formula & space group & functional & result \\
\hline
monoclinic Ga3HfCl7 & Cm & r2SCAN+rVV10 & energy above hull 83 meV/atom; cohesive energy 3.69 eV/atom; density 3.59 g/cm³; formation energy with spin-orbit coupling -1.415 eV/atom \\
TlGdTe2 & R-3m & r2SCAN+rVV10 & elastic constant (C11) 62.7 GPa; elastic constant (C12) 17.0 GPa; elastic constant (C13) 25.3 GPa; elastic constant (C33) 56.6 GPa; elastic constant (C44) 29.2 GPa; elastic constant (C14) 12.8 GPa \\
tetragonal Sr2RhIr3Ge4 & P-4m2 & DFT (r2SCAN) & electrons per atom (filled shells, Ge 4p) 2.9; band centre from the Fermi level (filled shells, Ge 4p) -3.85 eV \\
Mn5Fe5Ga2 & C2/m & DFT (r2SCAN) & log moment slope with log volume 0.71; hydrostatic bulk modulus 114 GPa \\
monoclinic Ti5Sn2 & C2/m & DFT (r2SCAN) & largest spin moment within a sphere 0.88 μB \\
orthorhombic Mg2CoIrAs2 & Ibam & DFT (r2SCAN) & states at the Fermi level per eV per atom of its element (Co 3d) 0.56; states at the Fermi level per eV per atom of its element (Ir 5d) 0.38; states at the Fermi level per eV per atom of its element (As 4s) 0.019; states at the Fermi level per eV per atom of its element (As 4p) 0.30 \\
rhombohedral Rb3B6O10Br & R3m & DFT (r2SCAN) & field gradient Vzz (Rb) 4.06 ×10²¹ V/m²; field gradient's asymmetry (Rb) 0.37; quadrupole coupling size (Rb) 13.1 MHz; highest NQR line (Rb) 6.69 MHz; field gradient Vzz (Br) -1.03 ×10²¹ V/m²; field gradient's asymmetry (Br) 0.00 \\
orthorhombic Ti3Ga5 & Cmcm & DFT (r2SCAN) & resistivity times mean free path along worst axis 22.3 ×10⁻¹⁶ Ω m² \\